First-principles data

crystal, system, theory, remark, result
step in which adsorbed Ti(CH3)Cl3 and adsorbed SiH3 react to give adsorbed Ti(CH3)Cl2 and adsorbed SiH3Cl on Si/Ti-terminated Ti5Si3(0001), -, harmonic transition-state theory on optB88-vdW//rev-vdW-DF2, the same calculation in rev-vdW-DF2 missed its lab check on barriers; the program warned about an electronic state; no saddle was found on the path, "log₁₀(k_−1/s⁻¹), reverse step, per site with θ = 1 for each reacting adsorbate, T = 300 °C 1.1"
elementary step Al(CH3)2(Cp)* -> Al(CH3)2* + (Cp)* on the Al/Ru-terminated RuAl(110) slab, -, harmonic transition-state theory on rev-vdW-DF2, this method missed its lab check on barriers; further bonds break past the saddle, "log₁₀(k_−1/s⁻¹), reverse step, per site with θ = 1 for each reacting adsorbate, T = 300 °C 6.9; log10 of the reaction probability per gas-surface collision at 300 °C 0.0"
step HCOOH* + F* → HCOO* + HF* on Rh(111) with a preadsorbed F coverage of 9.9 nm⁻², 1.01 nm² cell, harmonic transition-state theory on optB88-vdW//rev-vdW-DF2, "the same calculation in rev-vdW-DF2 missed its lab check on clean surfaces' barriers; an adsorbed state may be short-lived; only an estimate, as no saddle converged", "log₁₀(k_−1/s⁻¹), reverse step, per site with θ = 1 for each reacting adsorbate, T = 300 °C 2.1"
Al(CH3)F* → Al(CH3)* + F* on Al/Rh-terminated RhAl(110) with 6.9 Al(CH3) per nm² already adsorbed, 1.01 nm² cell, harmonic transition-state theory on rev-vdW-DF2, "this method missed its lab check on clean surfaces' barriers; the surface itself rearranges; the layer rearranges into a higher form than its reference, and a lower one may exist; the saddle has no imaginary mode on a rigid slab", "log₁₀(k_−1/s⁻¹), reverse step, per site with θ = 1 for each reacting adsorbate, T = 300 °C 2.1"
the reaction TaCp2(NH)* → TaCp2N* + H* on N-terminated ε-TaN(10-11), -, harmonic transition-state theory on RPBE//rev-vdW-DF2, "an adsorbate's ring lies on the surface, and has nearly left its metal", "log₁₀(k_−1/s⁻¹), reverse step, per site with θ = 1 for each reacting adsorbate, T = 300 °C -6.9"
the reaction Ti(NH3)CpCl3* → Ti(HCl)(NH2)CpCl2* on N/Ti-terminated TiN(100), -, harmonic transition-state theory on RPBE//rev-vdW-DF2, "the path's real top is probably higher; probably too high; only an estimate, as no saddle converged", log10 of the reverse rate constant in s⁻¹ at 300 °C 7.4
reaction Ru(MeCp)2* → Ru(cyclo[C(CH2)CHCHCHCH])(MeCp)* + H* on Ru(0001), -, harmonic transition-state theory on RPBE//rev-vdW-DF2, "an adsorbate's ring lies on the surface, and has nearly left its metal", "log₁₀(k_−1/s⁻¹), reverse step, per site with θ = 1 for each reacting adsorbate, T = 300 °C -0.8"
oxygen transfer to the surface (HCO* → CH* + O*) on Si-terminated Mo3Si(110) with an initial Si adatom density of 17.7 nm⁻², 1.35 nm² cell, harmonic transition-state theory on optB88-vdW//rev-vdW-DF2, the same calculation in rev-vdW-DF2 missed its lab check on clean surfaces' barriers; the surface itself rearranges; an adsorbed state may be short-lived; the search may have missed a lower arrangement of the layer, "log₁₀(k_−1/s⁻¹), reverse step, per site with θ = 1 for each reacting adsorbate, T = 300 °C -6.5"
"elementary step AlH(CH3)2* → Al(CH3)2* + H* on IrAl(110) (Al/Ir termination, Ir precoverage 15.6 nm⁻²)", 1.02 nm² cell, harmonic transition-state theory on rev-vdW-DF2, this method missed its lab check on clean surfaces' barriers; an adsorbed state may be short-lived, "log₁₀(k_−1/s⁻¹), reverse step, per site with θ = 1 for each reacting adsorbate, T = 300 °C 8.7"
elementary step *SiH2I2 → *SiH2I + *I on Si-terminated C54-TiSi2(111) in the presence of 3.7 preadsorbed N(CH3)2 per nm², 1.36 nm² cell, harmonic transition-state theory on rev-vdW-DF2, "this method missed its lab check on clean surfaces' barriers; the layer rearranges into a higher form than its reference, and a lower one may exist", "log₁₀(k_−1/s⁻¹), reverse step, per site with θ = 1 for each reacting adsorbate, T = 300 °C 2.9"
the reaction Mo(N(CH3)2)4(NH3)* → Mo(N(CH3)2)4* + NH3* on Mo/N-terminated β-Mo2N(001), -, harmonic transition-state theory on RPBE//rev-vdW-DF2, "the program warned about an electronic state; the barrier may be far too high, as the path may not begin at the reactant's lowest pose; no saddle, as the path falls straight to the products; further bonds break past the saddle", "log₁₀(k_−1/s⁻¹), reverse step, per site with θ = 1 for each reacting adsorbate, T = 300 °C -2.0"
decomposition of SiH3CH3* to CH3* + SiH3* on amidinate-covered Ni/Si-terminated NiSi(111) at 1.3 iPr-amd/nm², "1.54 nm² cell, iPr-amd: N,N'-diisopropylacetamidinate", harmonic transition-state theory on RPBE//rev-vdW-DF2, "only an estimate, as no saddle converged", "log₁₀(k_−1/s⁻¹), reverse step, per site with θ = 1 for each reacting adsorbate, T = 300 °C -8.2; base-10 logarithm of the reaction probability per incident gas molecule at 300 °C, if not blocked by the layer -21.5"